1. monoclinic zirconia (P2_1/c), osmium atom occupying a zirconium lattice site, overall spin moment 1 μB when the defect charge is -1, 0 μB when it is -2: r²SCAN (remark: the carrier changes its orbital on the way; such barriers missed their lab check, and real ones can be far lower) classical capture barrier from the configuration-coordinate curves (electron capture at charge -1) 0.05 eV, Marcus capture barrier (electron capture at charge -1) 0.04 eV
2. monoclinic hafnium oxide (P2_1/c), lead atom occupying a hafnium lattice site, overall spin moment 1 μB when the defect charge is -1, 0 μB when it is -2: HISS (remark: one charge is never the lowest (negative U); such barriers missed their lab check, and real ones can be far lower) classical capture barrier from the configuration-coordinate curves (electron capture at charge -1) 0.65 eV, Marcus capture barrier (electron capture at charge -1) 0.65 eV
3. InGaZnO4 (P2/m), Zn on In's site, with its cations ordered, on the In site with 6 O neighbours at a mean 2.19 Å, net spin 1 μB at charge 0 and 0 μB at charge -1, in a metastable form at charge -1: HISS (remark: the carrier changes its orbital on the way; from an extrapolated curve; such barriers missed their lab check, and real ones can be far lower) classical capture barrier from the configuration-coordinate curves (hole capture at charge -1) 0.00 eV
4. α-quartz silica (P3_221), oxygen–silicon divacancy, total magnetization (μB): 0 for q = 0, 1 for q = -1, metastable minimum for q = -1: HSE06 (remark: a lower electronic state was found; the carrier changes its orbital on the way; one vibration describes it poorly; from an extrapolated curve; such barriers missed their lab check, and real ones can be far lower) classical capture barrier from the configuration-coordinate curves (electron capture at charge 0) 0.01 eV
5. beta-Si3N4 (P63/m), vanadium (V, which isn't a vacancy) on Si's site, net spin 2 μB at charge -1 and 3 μB at charge -2: DD-r²SCAN (remark: such barriers missed their lab check, and real ones can be far lower) classical capture barrier from the configuration-coordinate curves (electron capture at charge -1) 0.14 eV, Marcus capture barrier (electron capture at charge -1) 0.11 eV
6. wurtzite aluminum nitride, yttrium atom occupying an aluminum lattice site next to an aluminum monovacancy, total magnetization (μB): 2 for q = +1, 3 for q = 0, metastable minimum for q = 0: HSE06 (remark: the same atoms are lower as another defect; a lower electronic state was found; from an extrapolated curve; such barriers missed their lab check, and real ones can be far lower) classical capture barrier from the configuration-coordinate curves (hole capture at charge 0) 1.18 eV
7. diamond cubic silicon, substitutional tungsten impurity, overall spin moment 2 μB when the defect charge is 0, 1 μB when it is -1: HSE06 (remark: such barriers missed their lab check, and real ones can be far lower) classical capture barrier from the configuration-coordinate curves (electron capture at charge 0) 0.00 eV, Marcus capture barrier (electron capture at charge 0) 0.00 eV
8. ordered Hf0.5Zr0.5O2 (Pc), manganese atom occupying a hafnium lattice site, overall spin moment 3 μB when the defect charge is 0, 4 μB when it is -1: r²SCAN (remark: from an extrapolated curve; such barriers missed their lab check, and real ones can be far lower) classical capture barrier from the configuration-coordinate curves (electron capture at charge 0) 0.41 eV
9. corundum (alumina), rhodium atom occupying an aluminum lattice site, overall spin moment 1 μB when the defect charge is -3, 0 μB when it is -4: DD-r²SCAN (remark: one charge is never the lowest (negative U); an unsure charge correction; such barriers missed their lab check, and real ones can be far lower) classical capture barrier from the configuration-coordinate curves (electron capture at charge -3) 0.04 eV, Marcus capture barrier (electron capture at charge -3) 0.03 eV
10. cubic gallium phosphide, gold atom occupying a gallium lattice site, overall spin moment 2 μB when the defect charge is 0, 1 μB when it is -1: r²SCAN (remark: the spin is unsure; from an extrapolated curve; such barriers missed their lab check, and real ones can be far lower) classical capture barrier from the configuration-coordinate curves (hole capture at charge -1) 0.25 eV
11. zinc-blende Si0.5Ge0.5, boron atom occupying a germanium lattice site next to a silicon monovacancy, ordered compound, not a random alloy, M_tot(q = 0) = 1 μB, M_tot(q = -1) = 2 μB: HISS (remark: the spin is unsure; the carrier changes its orbital on the way; from an extrapolated curve; such barriers missed their lab check, and real ones can be far lower) classical capture barrier from the configuration-coordinate curves (electron capture at charge 0) 0.59 eV, classical capture barrier from the configuration-coordinate curves (hole capture at charge -1) 0.33 eV
12. wurtzite gallium nitride, gallium-on-nitrogen antisite defect, overall spin moment 0 μB when the defect charge is +4, 1 μB when it is +3: r²SCAN (remark: one charge is never the lowest (negative U); from an extrapolated curve; such barriers missed their lab check, and real ones can be far lower) classical capture barrier from the configuration-coordinate curves (electron capture at charge +4) 0.77 eV